DFT results

ωB97M-V//PBE0-D3(BJ) predicts that the gas-phase reaction CF3C(O)CCOH → OHCCCO + CF3 (remark: not checked against measurements) has a reaction enthalpy at 298 K of 309.6 kJ/mol. ωB97M-V//PBE0-D3(BJ) predicts that the gas-phase reaction ZnCl2 + HF → ZnFCl + HCl (remark: not checked against measurements) has a reaction enthalpy at 298 K of 59.0 kJ/mol, a Gibbs energy of reaction at 298 K and 1 bar of 56 kJ/mol, a Gibbs energy of reaction at 500 K and 1 bar of 54 kJ/mol and a Gibbs energy of reaction at 700 K and 1 bar of 52 kJ/mol. ωB97M(2)//PBE0-D3(BJ) predicts that the gas-phase reaction Si(vinyl)F3 → SiHF3 + C2H2 (remark: not checked against measurements) has a reaction enthalpy at 298 K of 183.9 kJ/mol. r2SCAN-D4//PBE0-D3(BJ) predicts that the gas-phase reaction Si(NCO)4 + HF → SiF(NCO)3 + HNCO (remark: not checked against measurements) has a reaction enthalpy at 298 K of -54.7 kJ/mol.